First-principles data

- Ga3AlN4 (#160): PBEsol min. optical phonon freq. at Γ (imag. as negative) 103.2 cm^-1